First-principles data

Crystal; Symmetry; Theory; Compression modulus [GPa]
copper(I) arsenide; #221; DFT (r2SCAN); 139
In2MoO6; P42/mnm; r2SCAN+rVV10; 195
C2 Mo2 V1; #166; DFT (r2SCAN); 293
Ba2Ag2Te3; C2/m; r2SCAN+rVV10; 38
O4 Ru1 Zn1; #13; DFT (r2SCAN); 162
NaV3O7; Pmmn; r2SCAN+U; 46
Ge5 Te6; #12; r2SCAN+D4; 41
Na2Pt(OH)6; R-3; r2SCAN+rVV10; 37
O4 V2 Zn1; #88; r2SCAN+U; 188
Al2 Sn2 Y3; #71; r2SCAN+rVV10; 73
Sb2 Sc5 Si2; #64; DFT (r2SCAN); 79
Cu2 Si1 Te3; #44; DFT (r2SCAN); 58